DFT results

Q: What does HSE06 give for a vacancy of Ge next to a vacancy of O in alpha-quartz GeO2 (space group P3121) (in its lowest form at each charge) (remark: the supercell may bias an open shell's anisotropy; not checked against measurements)?
A: The lowest of the three principal elastic dipole components, charge +1, Fermi level pinned to the VBM (positive = lattice dilation) is -15.1 eV, the intermediate principal value of the force dipole tensor (elastic dipole, positive for dilation of the crystal) in the +1 charge state, E_F at the valence band top is 0.3 eV and the largest principal value of the elastic dipole tensor in charge state +1 with the Fermi level at the VBM (positive for lattice expansion) is 4.2 eV.

Task: estimate the HSE06 result for the (F(O) + V(Si)) complex in Si₂N₂O (space group Cmc2₁, no. 36) (most stable configuration of each charge state) (remark: the supercell may bias an open shell's anisotropy; not checked against measurements).
Answer: lowest of the three principal elastic dipole components, charge -2, Fermi level pinned to the VBM (positive = lattice dilation) 3.3 eV, intermediate principal value of the force dipole tensor (elastic dipole, positive for dilation of the crystal) in the -2 charge state, E_F at the valence band top 8.3 eV and largest principal value of the elastic dipole tensor in charge state -2 with the Fermi level at the VBM (positive for lattice expansion) 12.2 eV